formula, case, method, remark, adsorption energy relative to that on the clean surface (positive = destabilized) [eV]
CH3CH2OH adsorbed on Mo(110) precovered with 1.7 PhEt per nm², "1.75 nm² cell, PhEt: ethylbenzene", optB88-vdW//rev-vdW-DF2, the same calculation in rev-vdW-DF2 missed its lab check on clean surfaces; the search may have missed a lower arrangement of the layer; the clean surface's cell may differ in width, 0.15
atomic Zn on Zn-precovered Rh(111) (15.9 Zn/nm²), A = 1.57 nm², rev-vdW-DF2, this method missed its lab check on clean surfaces; the clean surface's cell may differ in width, 1.27
HCO on Cp-precovered Ru(0001) (1.3 Cp/nm²), A = 1.59 nm², optB88-vdW//rev-vdW-DF2, the same calculation in rev-vdW-DF2 missed its lab check on clean surfaces; an adsorbed state may be short-lived; the clean surface's cell may differ in width, -0.06